First-principles data

At the DFT (r2SCAN) level, Rh4CuAl5 (P4/mmm) shows a volume of 13.2 Å³/atom.
At the DFT (r2SCAN) level, C14 Nb2Ni3Si shows a volume of 12.9 Å³/atom.